| Formula | Method | Band offset VBM(first layer) − VBM(second layer) [eV] | Calculated energy gap of the first layer [eV] | Calculated energy gap of the second layer [eV] |
|---|---|---|---|---|
| PbSnO3/NaNbO3 heterojunction, strained to GdScO3 (001) | a dielectric-dependent hybrid with spin–orbit coupling | 0.480 | 3.220 | 3.260 |